Simulation summary

| compound | space group | system | method | remark | result |
|---|---|---|---|---|---|
| Bi7FeAl8(BO3)16 | C2 | - | r²SCAN | - | shear elastic modulus 19 GPa; E-modulus 48 GPa |
| Ag1 Ho1 Se2 | P212121, #19 | - | r2SCAN+rVV10 | - | E_f -1.42 eV/atom |
| Co1 Dy3 Ge3 | C2/m, #12 | - | r²SCAN | - | density ρ 8.85 g/cm3; decomposition energy ΔEd (compound minus competing phases) 2 meV/atom |
| Cd1 Te4 Zn3 | I-42m, #121 | - | HSE06+D3 | - | computed minimum direct energy gap 2.18 eV; bandgap calculated with spin–orbit coupling (SOC) 1.88 eV; density ρ 5.88 g/cm3; decomposition energy ΔEd (compound minus competing phases) 6 meV/atom |
| Cd1 Os1 Sc2 | Fm-3m, #225 | - | r²SCAN | - | density ρ 8.81 g/cm3; decomposition energy ΔEd (compound minus competing phases) 110 meV/atom; atomization energy per atom 4.69 eV/atom; total DOS at the Fermi energy 0.44 per eV per atom |
| LiZnP | F-43m | (110) surface | r2SCAN+rVV10 | - | surface energy 0.81 J/m^2 |
| Mo7 W5 | P2/m, #10 | - | r²SCAN | - | bulk modulus K 292 GPa |
| Pr2Hf2O7 | Fd-3m | - | HSE06 | 4f levels left out | computed E_gap 5.67 eV |
| Zn4Se3S | Pmm2 | - | r2SCAN+rVV10 | - | hydrogenic donor binding energy 24.9 meV; aB* of a hydrogen-like donor 31.7 Å; static relative permittivity εr screening a point charge 9.1 |
| Si1 Ti5 | R32, #155 | F_{i} | LDA | - | binding energy Eb of one inserted F atom 3.29 eV; volume change on inserting one F atom 8.8 Å3; net spin moment change of the simulation cell after inserting one fluorine atom 0.00 μB |
| Fe2AlB2 | Cmmm | (111) surface | RPBE | - | E_ads(O) from RPBE -0.772 eV |
| ζ-Ti4N3 | - | F_{i} | r²SCAN | with one N atom pushed out of its site, with the framework broken | binding energy Eb of one inserted F atom 3.18 eV |
| N4 Ti3 Zr1 | Cmmm, #65 | - | the RPA on formation and cohesion (on r2SCAN's orbitals) | - | E_coh (RPA) 6.60 eV/atom |
| (0001) Co1 Cu3 Ga6 surface | P3m1, #156 | - | r²SCAN | - | adsorption energy of the undissociated NH3 molecule with the r²SCAN meta-GGA -0.99 eV |
| Sc5Zr3N8 | R-3m | - | PBEsol | - | E_f -2.07 eV/atom |
| Al7 C3 N3 | P63mc, #186 | - | PBEsol | - | shear elastic modulus 102 GPa; E-modulus 256 GPa |
| (310) O1 S8 surface | Pca21, #29 | - | r2SCAN+rVV10 | - | surface energy 0.17 J/m^2 |
| Co10GeB3 | Fm-3m | - | r²SCAN | with most of the surface rearranged | equilibrium crystal shape (ECS) elongation 1; flatness of the Wulff polyhedron 1; area fraction of the dominant facet family in the Wulff shape 42 %; average surface energy γ_avg of the Wulff particle 2.281 J/m^2; E_f of a 5 nm nanoparticle 0.097 eV/atom; sphericity of the Wulff shape 0.97 |
| TiCo4Ga3 | I4/mmm | - | r²SCAN | - | density ρ 8.53 g/cm3; decomposition energy ΔEd (compound minus competing phases) 5 meV/atom; atomization energy per atom 4.36 eV/atom; total DOS at the Fermi energy 0.28 per eV per atom |
| (1-30) Cu8 Li3 surface | P-1, #2 | - | r²SCAN | - | surface energy 1.24 J/m^2 |
| Ba6 O8 V1 | Fm-3m, #225 | - | r²SCAN | the magnetic order is undecided | magnetic moment per atom 0.00 μ_B/atom |
| Ag1 In3 Sb2 Te2 | P-4m2, #115 | - | r2SCAN+rVV10 | - | formation energy E_f of the most favorable swap defect between two different elements 0.48 eV |
| MgZnTe2 | P-4m2 | - | r²SCAN | - | formation energy E_f of the most favorable swap defect between two different elements -0.07 eV |
| Ag40 Ge1 O32 Si7 | Cm, #8 | - | HSEsol | - | computed E_gap 1.66 eV |
| Ag2 Al1 Ga1 Se4 | I-4, #82 | - | HSEsol | - | magnetic moment per atom 0.00 μ_B/atom |
| Ba1 Ga1 O7 Y1 Zn3 | P63mc, #186 | - | r²SCAN | - | density ρ 5.60 g/cm3; decomposition energy ΔEd (compound minus competing phases) -15 meV/atom; atomization energy per atom 4.97 eV/atom |
| Ca3VN3 | Cmcm | - | r²SCAN | - | density ρ 3.20 g/cm3; decomposition energy ΔEd (compound minus competing phases) -38 meV/atom; atomization energy per atom 4.88 eV/atom |
| (100) Ga1 N4 Sc3 surface | Pm-3m, #221 | - | r2SCAN+rVV10 | - | surface energy 1.31 J/m^2 |
| Bi1 Cl1 Se1 | Pnma, #62 | H_{i} | r2SCAN+rVV10, against HSE06's band edges | - | depth of the deepest CTL from the closest band edge 0.30 eV; donor level below the CBM 0.30 eV; EA − EV 2.23 eV; H⁺ interstitial formation energy at the valence band edge -0.30 eV |
| Ba1 Ca1 Sn1 | Pnma, #62 | - | HSE06 | - | magnetic moment per atom 0.00 μ_B/atom |
| CsAlO2 | Fd-3m | - | HSE06 | - | computed E_gap 6.14 eV |
| Ca2Ag3Ga | Cm | - | r²SCAN | 33% if the elements aren't told apart | area fraction of the dominant facet family in the Wulff shape 17 % |